Computed values

r²SCAN with HSE06 band edges gives Sc5Si3 on Si(110), with segregated Li (remark: this method failed its lab check) an electron Schottky barrier of 0.59 eV and a hole Schottky barrier of 0.53 eV.

r²SCAN+rVV10 predicts that I41/amd Sn(100) on R-3m B6P(01-12) (remark: this method failed a lab check: work of separation) has a W_sep of 1.79 J m-2.